DFT results

## the Σ27 (552)[1-10] symmetric tilt grain boundary in bcc Mo
r2SCAN + Landauer transport results
remark: this method missed its lab check
RA product: 0.721 fΩ m²
average reflection probability R: 46.2 %
ballistic Landauer conductance per unit area: 0.6406 ×10¹⁵ S/m²

## fcc Ir(111)/S (6.9 atoms/nm²)/fcc Ir(111) interface, listed from the bottom up, close-packed rows parallel, the two leads twinned
LAK + Landauer transport results
remark: the same calculation in r2SCAN missed its lab check on sharp joins of pure metals; an idealized interface
RA product: 0.719 fΩ m²
average reflection probability R: 57.2 %
ballistic Landauer conductance per unit area: 0.7956 ×10¹⁵ S/m²